First-principles data

[r2SCAN meta-GGA] Mg2La2Ag2SiGe3 [C2]: E_f = -0.6 eV per atom
[PET-MAD-S 1.6+D3(BJ) (machine-learned potential)] rhombohedral InAl₄P₄Sb [R3m]: E_f = -0.5 eV per atom
[PET-OMat-S (machine-learned potential)] tetragonal HfPtGe₂ [P4/nmm]: E_f = -0.5 eV per atom
[OFR2] tetragonal SrPt₃P [P4mm]: E_f = -0.8 eV per atom